At the r2SCAN level, the (01-15) surface of Mn4Co5Ga in R-3m shows a surface energy of 2.2 J/m².
At the r2SCAN level, the Pd₉Si₂(100) surface in Pnma shows a surface energy of 1.5 J/m².
According to RPBE, the PtAg₂S(530) surface in Cmcm has a surface energy of 0.4 J/m².
According to r2SCAN, the Mn₂Fe₃Al₄(010) surface in C2/m has a surface energy of 1.8 J/m².
According to r2SCAN+rVV10, the (113) surface of HfNbB2 in Amm2 has a surface energy of 3.4 J/m².
At the r2SCAN level, the Pd₄Cu₃(401) surface in C2/m (remark: perhaps lowered by a distortion) shows a surface energy of 1.5 J/m².
According to r2SCAN+rVV10, the SnXe₇I₈F₅₆(130) surface in C2/m (remark: perhaps lowered by a distortion) has a surface energy of 0.1 J/m².
At the r2SCAN+rVV10 level, the MnSi₈As₇S₈(011̄) surface in P1 shows a surface energy of 0.2 J/m².
At the r2SCAN+rVV10 level, the N₆SO₂(201) surface in C2/c shows a surface energy of 0.1 J/m².
According to r2SCAN, the ordered Ga₀.₅Al₀.₅O(112) surface in Ima2 has a surface energy of 0.7 J/m².
At the PBEsol level, the LaPt₂Al₂(001) surface in P4/nmm shows a surface energy of 1.4 J/m².
At the r2SCAN+rVV10 level, the Bi₃OSe₃(0001) surface in P6₃/m shows a surface energy of 0.3 J/m².
At the r2SCAN+rVV10 level, the C₄P₂F₁₂(021) surface in P1̄ shows a surface energy of 0.1 J/m².
According to r2SCAN, the Ti₄TaMo(101) surface in C2/m has a surface energy of 2.2 J/m².
At the r2SCAN level, the Ta₂Al₃(111) surface in C2/m shows a surface energy of 1.9 J/m².
According to r2SCAN+rVV10, the (011) surface of Ag2SnTeS2 in Imm2 has a surface energy of 0.3 J/m².
According to r2SCAN, the TiW₂Re(211) surface in F4̄3m has a surface energy of 3.6 J/m².
At the r2SCAN level, the Y₂Zr₂N₃(201) surface in C2/m shows a surface energy of 1.7 J/m².
According to r2SCAN, the Hf₃Zr₆N(331) surface in Cmc2₁ has a surface energy of 1.9 J/m².
According to r2SCAN, the (101) surface of Hf14ZrReO32 in P1 has a surface energy of 1.5 J/m².
According to r2SCAN, the BaPd₂As₂(118) surface in I4/mmm has a surface energy of 0.8 J/m².
At the r2SCAN level, the Li₂SrMg₁₀(010) surface in Fmmm shows a surface energy of 0.7 J/m².
According to r2SCAN+U, the Cu₂MoO₄(011) surface in Fddd has a surface energy of 0.1 J/m².
According to r2SCAN, the Zr₂AlSi₂(110) surface in Immm has a surface energy of 1.5 J/m².